First-principles data

DFT-r2SCAN predicts that Ra2AcNbO6 in C2/m has an electron effective mass of 0.79 m_e.
DFT-r2SCAN predicts that cubic AgCaP in #216 has an electron effective mass of 0.14 m_e.
r²SCAN+U+rVV10 predicts that tetragonal FeCdCl4 in #82 has an electron effective mass of 1.40 m_e.
DFT-r2SCAN predicts that rhombohedral calcium nitride chloride in #166 has an electron effective mass of 0.60 m_e.
r²SCAN+rVV10 predicts that CsAuNpTe3 in Cmcm has an electron effective mass of 4.70 m_e.
r²SCAN+rVV10 gives orthorhombic AuLaSrTe2Se in #63 an electron effective mass of 0.43 m_e.
r²SCAN+rVV10 gives triclinic Se2S in #1 an electron effective mass of 0.43 m_e.
r²SCAN+U gives monoclinic Fe4NiCuO8 in #12 an electron effective mass of 3.60 m_e.
r²SCAN+rVV10 gives tetragonal PdRb2I2Cl4 in #139 an electron effective mass of 0.18 m_e.
r²SCAN+U gives FeAl4O7 in Cmcm an electron effective mass of 0.46 m_e.
DFT-r2SCAN gives orthorhombic RhSr2O3 in #71 an electron effective mass of 1.40 m_e.
r²SCAN+rVV10 predicts that Ba3GaSb3 in Cmce has an electron effective mass of 0.52 m_e.
DFT-r2SCAN predicts that monoclinic NbTa2Na3N6 in #12 has an electron effective mass of 0.70 m_e.
r²SCAN+U predicts that monoclinic Pt2CoNa2O6 in #12 has an electron effective mass of 1.70 m_e.
r²SCAN+rVV10 predicts that orthorhombic potassium tetrachlorozincate in #33 has an electron effective mass of 0.46 m_e.
r²SCAN+rVV10 gives monoclinic C6H2Cl4 in #14 an electron effective mass of 3.10 m_e.
r²SCAN+rVV10 gives hexagonal PuTlS2 in #194 an electron effective mass of 3.60 m_e.
DFT-r2SCAN gives orthorhombic Ga4Sb2O9 in #55 an electron effective mass of 0.69 m_e.
DFT-r2SCAN predicts that Rb3KF6 in C2/m has an electron effective mass of 13.00 m_e.
r²SCAN+rVV10 gives orthorhombic LiKCsBr3 in #63 an electron effective mass of 0.40 m_e.
DFT-r2SCAN predicts that orthorhombic ScCd2NaF8 in #65 has an electron effective mass of 0.60 m_e.
r²SCAN+rVV10 gives hexagonal AgKClF in #186 an electron effective mass of 0.43 m_e.
DFT-r2SCAN predicts that monoclinic MoZnSr2O6 in #12 has an electron effective mass of 2.10 m_e.
DFT-r2SCAN gives orthorhombic ReYNa2N4 in #24 an electron effective mass of 0.85 m_e.